{"compound": "hydroxylated (101) face of α-cristobalite SiO2 with 4.9 OH nm⁻² present as single silanols", "system": "band of the antisymmetric Si-O stretch of O bonded to two Si (one mode per cell) at the reacting site after the step O-SiMe3* + SiH2(NEt2)2 → O-SiH2(NEt2)* + SiMe3(NEt2) (earlier: SiMe3(NMe2) binds at O-H and loses NMe2 as HNMe2), 1.6 nm² supercell", "method": "r²SCAN+rVV10", "remark": "not checked against measurements; the product may have lower forms", "absolute IR intensity A per cell (E-field perpendicular to the surface) [km/mol]": 300}
{"compound": "Ru(0001) (clean)", "system": "band of the antisymmetric C-H stretch of CH3 bonded to three Ru (2 modes per cell) at the reacting site after the step InMe3 → InMe2* + Me*, 1.0 nm² supercell", "method": "rev-vdW-DF2", "remark": "not checked against measurements; the product may have lower forms", "absolute IR intensity A per cell (E-field perpendicular to the surface) [km/mol]": 0.1}
{"compound": "β-phase Si3N4 (0001) surface with areal densities of 6.0 NH2/nm² and 6.0 NH/nm²", "system": "band of the Mo-N stretch of N bonded to Mo and Si (mixed with the Si-N stretch of N bonded to Mo and Si; twist of NH2 bonded to two Si; one mode per cell) at the reacting site before the step N-MoF5* + N2H4 → N-MoF4(NHNH2)* + HF (earlier: MoF6 binds at N-H and loses F as HF; one surface proton had also moved), 1.5 nm² supercell", "method": "DFT-PBEsol", "remark": "not checked against measurements; rough, from few k-points", "IR band intensity per simulation cell (sum over both field directions parallel to the surface) [km/mol]": 44}
{"compound": "Si(110) surface with all other sites capped by H", "system": "band of the bend of SiH bonded to three Si (2 modes per cell) beside the reacting site before the step SnH4(g) → SnH3* + H* (at two bonded surface atoms (bare Si and bare Si)), 1.3 nm² supercell", "method": "DFT-PBEsol", "remark": "not checked against measurements", "absolute IR intensity A per cell (E-field perpendicular to the surface) [km/mol]": 0.8}